Simulation summary

r²SCAN+rVV10 and r²SCAN predicts that orthorhombic CdSrK2Sb2 (space group Pmc21, No. 26) (remark: signs depend on the cell's orientation) has an e15 coefficient of 0.22 C/m², an e24 coefficient of 0.34 C/m², an e31 coefficient of 0.31 C/m², an e32 coefficient of 0.28 C/m² and an e33 coefficient of -0.50 C/m².